Compound & Symmetry & Theory & Result & lab value \\
\hline
Ca3Pd2Au & No. 123 & DFT (r2SCAN) & reflectance (λ = 450 nm) 53 %; reflectance (λ = 550 nm) 60 %; reflectance (λ = 633 nm) 73 %; reflectance (λ = 650 nm) 76 % & - \\
Sn2P2S6 & No. 12 & r²SCAN+rVV10 & mean Bader charge on tin atoms 1.09 e; mean Bader charge on phosphorus atoms 1.38 e; mean Bader charge on sulfur atoms -0.82 e & - \\
NiMn15O32 & R-3m & r²SCAN+U & 300 K effective density of valence-band states NV 1.5e+21 per cm³; energy offset ΔE to the next same-spin valence band 0.00 eV; depth of the opposite-spin valence-band top below the VBM 0.24 eV & - \\
K4PaO5 & P-1 & DFT (r2SCAN) & net magnetic moment μ 0.10 μB per atom & - \\
C7H7CeN2O8 & No. 2 & r²SCAN+rVV10 & magnetic polarization J 0.046 T & - \\
Nb2CuP & No. 11 & DFT (r2SCAN) & density of states at the Fermi level 0.31 per eV per atom & - \\
MgTiO3 & No. 140 & DFT (r2SCAN) & computed lowest direct bandgap 2.72 eV & MgTiO3 (geikielite, R-3): band gap 3.7 eV \\
Rb3PuCl6 & No. 14 & r²SCAN+U & formation energy per atom -2.35 eV/atom & - \\
Pd5Pt3 & No. 119 & DFT (r2SCAN) & magnetic polarization J 0.24 T; degree of spin polarisation at the Fermi energy -26 % & - \\
LaFe4Al8 & No. 139 & DFT (r2SCAN) & dNN(Fe–Fe) 2.51 Å; closest Fe–Al contact distance 2.56 Å; closest La–Al contact distance 3.09 Å & - \\
K2LiCeCl6 & No. 14 & hybrid DFT (HSE06) & computed lowest direct bandgap 4.85 eV & - \\
CsCuZrSe3 & No. 63 & r²SCAN+rVV10 & modulus of rigidity (G) 26.3 GPa; Young's modulus E 64.6 GPa; lateral contraction ratio ν 0.23; crystallographic density Dx 5.51 g/cm^3; bulk modulus B 37.5 GPa; universal anisotropic index 0.79 & - \\